DFT results

According to DFT-r2SCAN, Ir4YBiO12 in C2/m has a mean interatomic distance between bismuth and its 6 nearest neighbouring atoms of 2.335 Å and a mean interatomic distance between yttrium and its 6 nearest neighbouring atoms of 2.297 Å. According to DFT-PBEsol, BiSbWO6 in Cm has a mean interatomic distance between bismuth and its 6 nearest neighbouring atoms of 2.425 Å and a mean interatomic distance between antimony and its 6 nearest neighbouring atoms of 2.372 Å. At the r2SCAN+D3(BJ) level, Bi₂Sb₃GaTe₉ in Cm shows a mean interatomic distance between bismuth and its 6 nearest neighbouring atoms of 3.132 Å. At the DFT-PBEsol level, La6SbBi5 in C2/m shows a mean interatomic distance between bismuth and its 6 nearest neighbouring atoms of 3.274 Å.